Computed values

Q: What does Boltzmann equation in the hybrid HSE06 give for MgV$_{2}$O$_{4}$ (I4$_{1}$/a, tetragonal) (temperature: 600)?
A: The mean width of the phonons, as a share of their frequency, at 600 K by the Boltzmann equation in HSE06 is 2.05 % and the share of the lattice thermal conductivity that is tunnelling between modes at 600 K by the Boltzmann equation in HSE06 is 5.28 %.

Q: What does Boltzmann equation in the hybrid HSE06 give for MgCr2O4 (Fd-3m) (temperature: 600)?
A: The mean width of the phonons, as a share of their frequency, at 600 K by the Boltzmann equation in HSE06 is 1.07 % and the share of the lattice thermal conductivity that is tunnelling between modes at 600 K by the Boltzmann equation in HSE06 is 3.07 %.

Q: What does Boltzmann equation in the hybrid HSE06 give for Cr$_{2}$SiO$_{5}$ (I4$_{1}$/amd, tetragonal) (temperature: 600)?
A: The mean width of the phonons, as a share of their frequency, at 600 K by the Boltzmann equation in HSE06 is 1.86 % and the share of the lattice thermal conductivity that is tunnelling between modes at 600 K by the Boltzmann equation in HSE06 is 6.14 %.